{"formula": "Ag3BaSb2", "sg": "No. 12", "case": "(1 1 0) face, thickness t = 8.8 Å", "xc": "r²SCAN+SOC", "electronic density of states near the Fermi level (within about 0.2 eV) [states/eV per atom]": 0.202}
{"formula": "Ti7Nb3", "case": "(100) film, about 13 Å thick (on the ordered crystal's own axes), with Ta for the outermost Ti", "xc": "LDA", "electronic density of states near the Fermi level (within about 0.2 eV) [states/eV per atom]": 1.673}
{"formula": "Ti4Mo", "sg": "P21/m", "case": "(010) surface, 8.7 Å film", "xc": "BEEF-vdW", "electronic density of states near the Fermi level (within about 0.2 eV) [states/eV per atom]": 1.501}
{"formula": "Ga2Rh3V", "sg": "No. 123", "xc": "vdW-DF-C09", "electronic density of states near the Fermi level (within about 0.2 eV) [states/eV per atom]": 0.505}
{"formula": "CaLa2Pd", "case": "(100) film, about 11 Å thick (on the ordered crystal's own axes)", "xc": "PBEsol", "electronic density of states near the Fermi level (within about 0.2 eV) [states/eV per atom]": 1.258}
{"formula": "CrNbP", "sg": "No. 189", "case": "(10-10) face, thickness t = 5.5 Å", "xc": "PBEsol", "electronic density of states near the Fermi level (within about 0.2 eV) [states/eV per atom]": 0.958, "degree of spin polarisation around EF [%]": -17.87, "maximum local spin moment [μB]": 1.286}
{"formula": "AuInPd4", "sg": "No. 12", "case": "(0 1 0) face, thickness t = 5.9 Å", "xc": "r²SCAN+SOC", "electronic density of states near the Fermi level (within about 0.2 eV) [states/eV per atom]": 0.690}
{"formula": "Ga2Y3Zn", "case": "thin (110)-oriented layer, ≈10-Å-thick layer", "xc": "PBEsol", "electronic density of states near the Fermi level (within about 0.2 eV) [states/eV per atom]": 0.735}